a bilayer of GaSe-type Ga2SSe (Se-Ga-Ga-S from the bottom) on ZrS2 in AbC BaaB stacking (stacking listed bottom to top, anions in uppercase, layers strained to a common in-plane lattice constant) was studied in rev-vdW-DF2 (remark: not checked against measurements; sensitive to the choice of valence shells), where its energy relative to AbC AccA stacking equals 17.03 meV per unit cell and its interlayer spacing d (between the facing atomic planes) equals 3.152 Å.

an antiparallel bilayer of GaSe-type AlS on HfS2 in AbC CbbC stacking (stacking listed bottom to top, anions in uppercase, layers strained to a common in-plane lattice constant) was studied in HSE06-D3(BJ) on r²SCAN+rVV10 geometries (remark: not checked against measurements; sensitive to the layer spacing, which this method didn't relax), where its energy relative to AbC AccA stacking equals 92.36 meV per unit cell.

a bilayer of GaSe-type GaInS2 (S-In-Ga-S from the bottom) on HfSe2 in AbC BaaB stacking (stacking listed bottom to top, anions in uppercase, layers strained to a common in-plane lattice constant) was studied in rev-vdW-DF2 (remark: not checked against measurements; sensitive to the choice of valence shells), where its energy relative to AbC AccA stacking equals 13.02 meV per unit cell and its interlayer spacing d (between the facing atomic planes) equals 3.081 Å.

Within r²SCAN+rVV10, an antiparallel bilayer of GaSe-type InS on SnSe2 with its upper layer shifted 1/6 of the cell's long diagonal from AbC CbbC stacking (notation read upward, anions as capital letters, coherently strained to a shared lattice, AbC-AccA at 1/3) (remark: not checked against measurements) is found to have an energy relative to AbC AccA stacking of 49.94 meV per unit cell, an interlayer spacing d (between the facing atomic planes) of 3.502 Å and an electrostatic potential step Δφ across the slab (vacuum above minus below) of 8.4 mV.

a bilayer of GaSe-type GaInS2 (S-In-Ga-S from the bottom) on PtSe2 with its upper layer shifted 5/12 of the cell's long diagonal from AbC CbbC stacking (notation read upward, anions as capital letters, coherently strained to a shared lattice, AbC-AccA at 1/3) was studied in r²SCAN+rVV10 (remark: not checked against measurements), where its energy relative to AbC AccA stacking equals 9.72 meV per unit cell, its interlayer spacing d (between the facing atomic planes) equals 3.145 Å and its electrostatic potential step Δφ across the slab (vacuum above minus below) equals 479.3 mV.